DFT results

TiTa2NbC4 (Cmmm), Ge_C center (next to 1 Nb, 4 Ta and 1 Ti), 25% Ge by DFT (LDA) → lattice constant a 6.658 Å, lattice constant b 9.121 Å, lattice constant c 3.202 Å, mean distance from the doped site to its 6 nearest neighbours 2.467 Å, change in volume per atom 14.91 %